Calculated properties

Calculations on Ga5ZnY (P4/mmm, no. 123) with DFT (r2SCAN) yield a volume per atom of 18.9 A^3/atom. Calculations on SnMo3 (Pm-3n, no. 223) (at the lattice parameters of Mo3Al) with DFT (r2SCAN) yield an electron-phonon coupling parameter of 0.397 and an average distance an electron travels between collisions at 300 K of 7.591 nm. With DFT (r2SCAN), we obtain for Ga2AuLa (R-3m, no. 166) a volume per atom of 22.2 A^3/atom. With hybrid DFT (HSE06), we obtain for AgTi (P4/mmm, no. 123) a DOS within ~0.2 eV of EF of 1.022 states/eV per atom and an average band velocity magnitude at EF of 4.583 10⁵ m/s. With r2SCAN+rVV10, we obtain for AuTa (Cmcm, no. 63) (at the lattice parameters of TaPt) a calculated band gap Eg of 0.00 eV. Calculations on ZrSe2I2 (C2/m) with r2SCAN+D3(BJ) yield a calculated smallest direct gap of 1.430 eV. Calculations on Ti3Pb2O8 (C2/m, no. 12) ((010) biaxial strain, ε∥ = +1.5%, ε⊥ = 0) with DFT (LDA) yield a calculated smallest direct gap of 1.648 eV. Calculations on ordered In0.5Ga1.5PBi (Amm2, no. 38) with r2SCAN+D4 yield a DOS within ~0.4 eV of EF of 0.083 states/eV per atom. With HSEsol, we obtain for Rh2PtNiAl4 (R-3m) (+3% shear strain between [1-100] and [0001]) a calculated band gap Eg of 0.00 eV. Calculations on Rb6Cl2I3Br (C2) with DFT-PBEsol yield an electron band mass of 0.36 m_0. Calculations on ordered Mg0.2Cd0.2Zn0.6Se (R3m, no. 160) with BLYP yield a calculated smallest direct gap of 0.796 eV. Calculations on ordered Ge0.8Sn0.2S0.2Se0.8 (R3m, no. 160) ([1-100] axis strained uniaxially by +0.75%) with DFT (r2SCAN) yield a volume per atom of 24.2 A^3/atom. With hybrid DFT (HSE06), we obtain for ordered In0.5Al0.5Sb (R3m, no. 160) a calculated smallest direct gap of 1.054 eV. Calculations on NbZr2 (I4/mmm, no. 139) with DFT-PBEsol yield a volume per atom of 20.4 A^3/atom. Calculations on Ca4PAsO (I4mm, no. 107) with DFT (r2SCAN) yield an electron band mass of 0.31 m_0. Calculations on CuW2Ta3 (P4/mmm, no. 123) with SevenNet-l3i5 (machine-learned potential) yield a Voigt–Reuss–Hill shear modulus of 54.90 GPa, a VRH-averaged elastic modulus E of 152.1 GPa, an elastic stiffness coefficient c11 of 277.2 GPa, an elastic stiffness coefficient c12 of 208.1 GPa, an elastic stiffness coefficient c13 of 192.6 GPa and an elastic stiffness coefficient c33 of 256.4 GPa. Calculations on ThK2Cl4IBr (Cm, no. 8) with DFT-PBEsol yield a ⟨ε∞⟩ of 2.956 and a zero-frequency electronic refractive index (directional average) of 1.719. With hybrid DFT (HSE06), we obtain for Na3HF2 (Immm, no. 71) ([001] axis strained uniaxially by +1.6%) a calculated band gap Eg of 5.76 eV. Calculations on HfBaP2 (R-3m, no. 166) with DFT (LDA) yield a volume per atom of 23.1 A^3/atom. With evGW0@PBEsol, we obtain for InAg2BS4 (I-4, no. 82) (at the lattice parameters of Ag2GaBS4) a calculated smallest direct gap of 2.420 eV. With r2SCAN+SOC, we obtain for Ba2Au4ZnGaIn2 (C222) a volume per atom of 24.5 A^3/atom. With DFT-PBEsol, we obtain for PbTiScNaO6 (R3, no. 146) (remark: doubtful) a directionally averaged hole effective mass (harmonic mean) of 1.818 m_0. With DFT (r2SCAN), we obtain for ordered Mg0.75Cd0.25S0.25Se0.25Te0.5 (Cm, no. 8) a volume per atom of 29.3 A^3/atom. With rev-vdW-DF2, we obtain for PtHfGe (P-62m, no. 189) a calculated band gap Eg of 0.00 eV.